First-principles data

Crystal & Space group & Theory & Result \\
\hline
Zr$_{2}$GeN & P6$_{3}$/mmc & r2SCAN & electron occupation of the 4d subshell per zirconium atom 2.8; centroid of the occupied Zr 4d PDOS (E$_{F}$ = 0) -3.15 eV; electron occupation of the 4s subshell per germanium atom 1.4; centroid of the occupied Ge 4s PDOS (E$_{F}$ = 0) -8.85 eV; electron occupation of the 4p subshell per germanium atom 2.8; centroid of the occupied Ge 4p PDOS (E$_{F}$ = 0) -3.01 eV \\
Sc$_{3}$CoB$_{7}$ & Cmcm & r2SCAN & nearest-neighbour spacing d(B–B) 1.72 angstrom; nearest-neighbour Co–B distance 2.17 angstrom; nearest-neighbour Sc–B distance 2.46 angstrom \\